Computed values

r2SCAN gives Na1 P1 Pd1 S4 in I4/mcm, #140 an electron mass (in the ab plane) of 0.94 m_e and an electron mass (along c) of 0.31 m_e.